Compound  Symmetry  Case  Method  γ_surf [J/m2]
AlMnYO5  Pbam, orthorhombic  (101)-oriented surface, terminated by a half-occupied layer of O over a half-occupied layer of Al, a half-occupied layer of Al, YO4, a half-occupied layer of O and 2 Mn  r2SCAN+U  1.6
Sc5Se6  C2/m, monoclinic  (131)-oriented surface, terminated by Sc5Se6 over Sc5Se6  r2SCAN  0.5
ZrHf2N4  Cmcm, orthorhombic  (130)-oriented surface, terminated by N over Zr  r2SCAN  1.8
ScCuOSe  P4/nmm, tetragonal  (101)-oriented surface, terminated by Se over CuO  r2SCAN  0.8
Bi2O2Se  C2/c, monoclinic  (100)-oriented surface, terminated by Bi over O  r2SCAN+rVV10  0.4
Sc3As2Te  P6_3/mmc, hexagonal  (0001)-oriented surface, terminated by a half-occupied layer of Te over Sc  r2SCAN  1.0
CrLa2N4  Pnma, orthorhombic  (101)-oriented surface, terminated by 2 N over La  r2SCAN  1.1
ZnBa2Sb2  Ibam, orthorhombic  (110)-oriented surface, terminated by Ba over Sb  r2SCAN+rVV10  0.6
BaNi2P2O8  R-3, rhombohedral  (0001)-oriented surface, terminated by a half-occupied layer of Ba over O  r2SCAN+U  0.7
Bi2AsS2  C2/m, monoclinic  (20-3)-oriented surface, terminated by S over S and As  r2SCAN+rVV10  0.5
Al2Ge2O7  P2_1/c, monoclinic  (100)-oriented surface, terminated by O over Al  r2SCAN  0.7
SnPbTe2  P4/mmm, tetragonal  (100)-oriented surface, terminated by a half-occupied layer of SnTe over PbTe  r2SCAN+rVV10  0.4